Computed values

| crystal | space group | method | bulk modulus K [GPa] |
|---|---|---|---|
| tetragonal intermetallic Ir₃Ga | I4/mcm | PET-OMAD-S (machine-learned potential) | 288 |
| orthorhombic intermetallic Sc₂NiZn | Amm2 | SevenNet-l3i5 (machine-learned potential) | 65 |
| trigonal Y₂H₂ClI₃ | P3m1 | PET-OMat-S+D3(BJ) (machine-learned potential) | 31 |
| tetragonal potassium calcium antimonide KCaSb | P4/nmm | PET-OMat-S (machine-learned potential) | 19 |
| hexagonal intermetallic ZrPtNiGa | P6̄m2 | PBEsol | 180 |
| monoclinic scandium(III) selenide | C2/m | PBEsol | 57 |
| Ca2PbSb2 | Immm | LDA | 47 |
| tetragonal MgGa₂SiSb₄ | I4̄2m | PBEsol | 49 |
| tetragonal intermetallic ScTiAg | P4/nmm | PET-OMAD-S (machine-learned potential) | 88 |
| hexagonal intermetallic ZrAu₃ | P6₃/mmc | PBEsol | 164 |
| LaLuS2 | P4/mmm | HSE06 | 95 |
| tetragonal intermetallic Pt₂AuZn₃ | P4/mmm | HSE06 | 155 |
| monoclinic YInSi₂O₇ | C2 | PET-OMAD-S (machine-learned potential) | 144 |
| trigonal HgB₂C₈N₈ | P3̄m1 | rVV10 | 18 |
| monoclinic Cd₂ZnSeSTe | C2 | Stillinger-Weber (force field) | 59 |
| tetragonal yttrium tantalum vanadium oxide Y₂TaVO₈ | I4̄m2 | PBEsol | 139 |